Crystal, Symmetry, Theory, Average Ba Bader charge [e], Average Fe Bader charge [e], Average S Bader charge [e]
Ba2FeS3, Pnma, r2SCAN+rVV10, 1.46, 0.97, -1.30